Simulation summary

## otherwise clean 2×2-reconstructed InP(111)A, reaction AsH3(g) + Cl* → AsH2* + HCl(g) (exchange with a surface group; the molecule's H atom bonds to the surface group's Cl atom, and the rest of the molecule stays on the surface) at a surface In atom, H bonded to a neighbouring P, A = 1.80 nm² per cell
transition-state theory on HSE06-D3(BJ)//r²SCAN+rVV10 results
remark: not checked against measurements; the barrier may be largely the molecule's release from another site; the products lie above the transition state; the saddle may be that of another motion
log10 of the rate of crossing the barrier in s⁻¹ (from the gas at 1 Torr, per free site, 400 °C): -0.6
log10 of the rate of crossing the barrier in s⁻¹ (from the gas at 1 Torr, per free site, 550 °C): 0.1
log10 of the rate of crossing the barrier in s⁻¹ (from the gas at 1 Torr, per free site, 700 °C): 0.7
log10 of the rate constant of crossing the barrier in s⁻¹ (from the adsorbed state, 400 °C): 4.8
log10 of the rate constant of crossing the barrier in s⁻¹ (from the adsorbed state, 550 °C): 6.3
log10 of the rate constant of crossing the barrier in s⁻¹ (from the adsorbed state, 700 °C): 7.3

## clean m-HfO2(-111), C atom (in C9H17N2Zr; bonded to 3 H and N; 1.6 Å above the adsorbate-free surface's top heavy atom) of the adsorbed product of the step ZrCp(NMe2)3 → Zr(C5H5)(NMe2)2* + NMe2*, adsorption density 0.76 nm⁻²
r²SCAN on r²SCAN+rVV10 geometries results
remark: the product may have lower forms
Bader charge of C (ground state): 0.23 e
Bader charge of C (with the core hole, counting its charge): -0.84 e
adsorbate's gain of Bader electrons with the core hole (which overstates the charge transfer): 0.19

## GaAs (gallium arsenide), Na dopant on a Ga site, total magnetic moment 0 μB for q = 0 and 1 μB for q = -1
r2SCAN meta-GGA results
remark: the spin is unsure; may be a broken-symmetry spin state; other motions may carry the capture; depends on the cell's size; from an extrapolated curve; such barriers missed their lab check, and real ones can be far lower
Marcus capture barrier (electron capture at charge 0): 2.25 eV

## amorphous ternary oxide containing indium and zinc in a mole ratio of 5 to 1, O atom (bonded to 4 In; 3.03 Å from the defect) at an O vacancy (charge +2; the missing O was bonded to 4 In; nearest metals In at 2.4 Å, In at 2.4 Å, In at 2.5 Å, In at 2.6 Å and Zn at 3.7 Å)
r2SCAN meta-GGA results
remark: not checked against measurements; a learned potential made the glass; without the cell's charged background, about 0.2 eV higher per unit of positive charge; with the core hole its sign may differ
initial-state O 1s binding-energy shift (relative to its element's mean in the defect-free film): 0.84 eV
initial-state O 1s binding-energy shift (relative to the same atom without the defect): 0.24 eV